DFT results

DFT-r2SCAN run on Ho2ScTaO7 (Imma) finished: mass per unit volume = 8.11 g/cm³, signed distance to the hull of all other phases (positive above) = 41 meV per atom
DFT-r2SCAN run on tetragonal cesium azide finished: mass per unit volume = 3.33 g/cm³, signed distance to the hull of all other phases (positive above) = -20 meV per atom, E_coh = 3.95 eV per atom; vs measured: density 3.5 g/cm³ (approximate)
DFT-PBEsol run on Li2IrSi (lithium iridium silicide) (F-43m, cubic) finished: mass per unit volume = 8.10 g/cm³, DOS(E_F) = 0.32 per eV per atom
DFT-r2SCAN run on PbBiO2I (Cmcm) finished: mass per unit volume = 8.35 g/cm³, signed distance to the hull of all other phases (positive above) = -51 meV per atom, E_coh = 3.63 eV per atom
DFT-r2SCAN run on NaSr4B3N6 (Im-3m) finished: mass per unit volume = 3.80 g/cm³, signed distance to the hull of all other phases (positive above) = -60 meV per atom, E_coh = 5.22 eV per atom; vs measured: density 3.754 g/cm³ (cubic, calculated from X-ray cell)
r2SCAN+D4 run on ZnAs2 (zinc diarsenide) (Pna21, orthorhombic) finished: mass per unit volume = 5.17 g/cm³, signed distance to the hull of all other phases (positive above) = 6 meV per atom; vs measured: ZnAs2 (P21/c): density 5.08 g/cm³
DFT-r2SCAN run on Os2BeB (osmium beryllium boride) (P-6m2, hexagonal) finished: mass per unit volume = 15.42 g/cm³, signed distance to the hull of all other phases (positive above) = 128 meV per atom, E_coh = 6.70 eV per atom, DOS(E_F) = 0.38 per eV per atom
DFT-r2SCAN run on ThZnC (Cmcm) finished: mass per unit volume = 9.69 g/cm³, signed distance to the hull of all other phases (positive above) = 68 meV per atom, E_coh = 5.32 eV per atom
r2SCAN+rVV10 run on GeH2·NH3·H2O (P21) finished: mass per unit volume = 1.89 g/cm³, signed distance to the hull of all other phases (positive above) = 44 meV per atom, E_coh = 3.23 eV per atom
DFT-r2SCAN run on A-type holmium oxide finished: mass per unit volume = 9.52 g/cm³, signed distance to the hull of all other phases (positive above) = 51 meV per atom; vs measured: Ho2O3 (cubic, Ia-3): density 8310 kg/m³
DFT-r2SCAN run on Ni3GaAl2 (P6/mmm) finished: mass per unit volume = 6.00 g/cm³, E_coh = 4.47 eV per atom, DOS(E_F) = 0.361 per eV per atom
DFT-r2SCAN run on Cs4Rb2(O2)3 (Immm, orthorhombic) finished: mass per unit volume = 4.42 g/cm³, signed distance to the hull of all other phases (positive above) = 9 meV per atom, E_coh = 2.90 eV per atom